| Crystal | Symmetry | Case | Functional | Result |
|---|---|---|---|---|
| MgZn5O6 | Cm | (001) plane strained biaxially by -1.6% | DFT-PBE | maximum first-shell bond length around oxygen 2.010 Å; strain component in the direction normal to (001) 1.755 % |
| W2MoO9 | Cmmm | +1% biaxial strain in the (001) plane | DFT-PBEsol | maximum first-shell bond length around oxygen 1.922 Å; strain component in the direction normal to (001) -0.111 % |
| ordered Hf0.25Zr0.75O2 | Amm2 | (010) plane strained biaxially by +0.5% | DFT (r2SCAN) | maximum first-shell bond length around oxygen 2.629 Å; strain component in the direction normal to (010) -0.380 % |
| GeSi2O6 | C222 | uniaxial strain ∥ [001]: +1% | DFT-PBEsol | maximum first-shell bond length around oxygen 1.734 Å; average lateral strain -0.431 % |
| LaLuY2O6 | Pm | uniaxial strain ∥ [010]: -3% | DFT (r2SCAN) | maximum first-shell bond length around oxygen 3.078 Å; average lateral strain 1.484 % |
| Ba2ScTaO6 | Pmm2 | (010) plane strained biaxially by -2% | DFT-PBEsol | maximum first-shell bond length around oxygen 2.226 Å; strain component in the direction normal to (010) 1.284 % |
| low clinoenstatite magnesium metasilicate | - | (010) plane strained biaxially by +0.8% | DFT (r2SCAN) | maximum first-shell bond length around oxygen 1.683 Å; strain component in the direction normal to (010) -0.591 % |
| MgCdZnO3 | Imm2 | uniaxial strain ∥ [100]: -3% | DFT-PBE | maximum first-shell bond length around oxygen 2.216 Å; average lateral strain 1.015 % |
| GeHf2O6 | C2 | +2.4% biaxial strain in the (100) plane | DFT-PBE | maximum first-shell bond length around oxygen 1.954 Å; strain component in the direction normal to (100) 0.763 % |
| TaVO5 | Cmcm | at 4 GPa | DFT (r2SCAN) | maximum first-shell bond length around oxygen 1.956 Å; relative change in volume ΔV/V0 -5.353 % |
| InGaO3 | C2/m | at 8 GPa | DFT (r2SCAN) | maximum first-shell bond length around oxygen 2.341 Å; relative change in volume ΔV/V0 -4.587 % |
| Ba3ZrTi2O9 | Pmm2 | uniaxial strain ∥ [001]: +2% | DFT (r2SCAN) | maximum first-shell bond length around oxygen 2.157 Å; average lateral strain -0.417 % |
| ZnSiO3 (zinc metasilicate) | Ibam | (001) plane strained biaxially by +3% | DFT-PBEsol | maximum first-shell bond length around oxygen 1.648 Å; strain component in the direction normal to (001) -2.366 % |
| LiInOTe | Pmm2 | (001) plane strained biaxially by -0.75% | DFT-PBE | maximum first-shell bond length around oxygen 2.163 Å; strain component in the direction normal to (001) 1.326 % |
| MgZnO2 | Cm | -3% biaxial strain in the (001) plane | DFT-PBEsol | maximum first-shell bond length around oxygen 1.981 Å; strain component in the direction normal to (001) 3.151 % |
| Pb2TiSnO6 | Pmm2 | (010) plane strained biaxially by +1.5% | DFT-PBE | maximum first-shell bond length around oxygen 2.309 Å; strain component in the direction normal to (010) -1.050 % |